{"formula": "Ir2InSn", "sg": "P4/mmm", "xc": "BEEF-vdW", "DOS within ~0.2 eV of EF [states/eV per atom]": 0.290}
{"formula": "AlNiGe", "sg": "F-43m", "xc": "DFT-HSE06", "DOS within ~0.2 eV of EF [states/eV per atom]": 0.271, "Fermi velocity averaged over the Fermi surface [10⁵ m/s]": 11.21}